{"formula": "calcium pyrotantalate (Ca2Ta2O7)", "sg": "Cmc2_1", "case": "(010) surface, outermost layer CaO, subsurface O, from the bulk band edges", "xc": "HSE06 hybrid DFT", "E_vac − E_CBM [eV]": 3.01}
{"formula": "(100) DyNiBi surface", "sg": "F-43m", "case": "outermost layer half a plane of Ni, subsurface DyBi, from the bulk band edges", "xc": "HSE06 hybrid DFT", "remark": "4f levels left out", "E_vac − E_CBM [eV]": 3.34}
{"formula": "(101) beta-tungsten(VI) oxide surface", "sg": "Pbcn", "case": "outermost layer 0.5 W (out of WO), subsurface W0.5O (out of WO), 2 O, 2 O, WO, WO and 2 O, from the bulk band edges", "xc": "HSE06 hybrid DFT", "E_vac − E_CBM [eV]": 6.42, "experimental value": "WO3 (P21/c): electron affinity = 6.4 eV"}
{"formula": "(101) SrCuSF surface", "sg": "P4/nmm", "case": "outermost layer S, subsurface CuF, from the bulk band edges", "xc": "r2SCAN meta-GGA", "E_vac − E_CBM [eV]": 2.25}
{"formula": "(10-1) Sr3B2S6 surface", "sg": "C2/c", "case": "outermost layer S, subsurface Sr, from the bulk band edges", "xc": "r2SCAN meta-GGA", "E_vac − E_CBM [eV]": 2.24}
{"formula": "(010) AsOF surface", "sg": "Cc", "case": "outermost layer AsF, subsurface O, from the bulk band edges", "xc": "HSE06 hybrid DFT", "E_vac − E_CBM [eV]": 1.75}
{"formula": "vanadium(III) oxide (V2O3)", "sg": "Iba2", "case": "(011) surface, outermost layer O, subsurface VO, O and 2 V, from the bulk band edges", "xc": "r2SCAN+U", "E_vac − E_CBM [eV]": 3.34}
{"formula": "(001) Cu3GaAl2Se6 surface", "sg": "C2", "case": "outermost layer CuGaSe2, subsurface CuAlSe2 and CuGaSe2, from the bulk band edges", "xc": "HSE06 hybrid DFT", "E_vac − E_CBM [eV]": 3.86}
{"formula": "(0001) rhombohedral boron carbide surface", "case": "outermost layer half a plane of C, subsurface 3 B, from the bulk band edges", "xc": "HSE06 hybrid DFT", "E_vac − E_CBM [eV]": 4.15}
{"formula": "X2-Lu2SiO5", "sg": "C2/c", "case": "(20-1) surface, ending in O over O, from the bulk band edges", "xc": "r2SCAN meta-GGA", "E_vac − E_CBM [eV]": 1.73}
{"formula": "W2SeS3", "sg": "P-6m2", "case": "(0001) surface, ending in Se over W, from the bulk band edges", "xc": "HSE06 hybrid DFT", "E_vac − E_CBM [eV]": 3.94}
{"formula": "(10-10) Ba3NiRu2O9 surface", "sg": "P6_3/mmc", "case": "outermost layer half a plane of Ba2Ni2, subsurface O, from the bulk band edges", "xc": "r2SCAN+U", "E_vac − E_CBM [eV]": 2.79}